Simulation summary

When Ti2CuPb [P4/mmm] is calculated with hybrid DFT (HSE06) (remark: without LO-TO splitting), the highest optical phonon frequency at Γ is 277 cm⁻¹.